Calculated properties

Formula & Theory & Shear modulus [GPa] & Elastic modulus (E) [GPa] & experiment \\
\hline
zinc-blende ZnTe & r2SCAN & 25 & 65 & shear modulus = 23.5 GPa, Young's modulus = 61.1 GPa \\